When a (1 1 0) slab of RuSbP (space group Pmn21) (10.6 Å thin film) is calculated with DFT (LDA), the calculated band-gap energy is 0.00 eV. We ran DFT (r2SCAN) on Pt substituting for Cu in Cu2HgSnS4 (space group I-42m) (1 in 10) (remark: doubtful: the cells may differ in a second way, such as a distortion that only some of them made, so their differences needn't come from the stated change) and found that its ⟨dNN⟩ (dopant site, 4-fold coordination) is 2.534 angstrom.